CoVO4 (Cmcm); r2SCAN; shear modulus: 73 GPa; Young's modulus: 182 GPa